Calculated properties

Task: estimate the r²SCAN+rVV10 result for sodium lithium zinc chloride (NaLiZnCl4) (Pna21).
Answer: lowest zone-center optical phonon frequency 28 1/cm, highest zone-centre vibrational frequency including the LO shift 420 1/cm and mean polar phonon frequency 166 1/cm